Task: estimate the DD-PBE0 on HSE06 geometries result for Mo on Si's site in 4H-SiC (P63mc) (4H polytype, charge -1, spin 3/2, on the quasi-cubic site of Si, about Cs symmetry, nucleus: Si with 4 C at 1.84 to 1.90 Å, 3.09 Å from the atom with the most spin, mean of 2 alike).
Answer: local spin population from Voronoi analysis 0.063 electrons

Q: What does DD-PBE0 on HSE06 geometries give for Y on Hf's site next to Y on Hf's site in monoclinic HfO2 (P21/c) (charge -1, spin 1/2, about C1 symmetry, nucleus: Y with 7 O at 2.17 to 2.34 Å, part of the defect, 2.33 Å from the atom with the most spin) (remark: a lower, rearranged state exists)?
A: The local spin population from Voronoi analysis is -0.005 electrons.

Q: What does HSE give for a complex of W incorporated on the Hf sublattice and Al incorporated on the Hf sublattice (WHf–AlHf) in ordered Hf₀.₅Zr₀.₅O₂ (#7) (polar orthorhombic phase, Hf and Zr in alternate (001) planes, charge 0, spin 1/2, about C1 symmetry, nucleus: Al with 6 O at 1.89 to 2.13 Å, part of the defect, 3.76 Å from the atom with the most spin)?
A: The local spin population from Voronoi analysis is 0.000 electrons.